Rh$_2$PtIn (space group #139) by DFT-PBEsol -> resistivity times mean free path, ρλ (in the basal plane) 8.514 10⁻¹⁶ Ω m², resistivity times mean free path, ρλ (along c) 13.00 10⁻¹⁶ Ω m², Poisson's ratio (Hill average) 0.336, longitudinal speed of sound in a polycrystal 4.867 km/s, transverse speed of sound in a polycrystal 2.417 km/s, elastic Debye temperature 325.8 K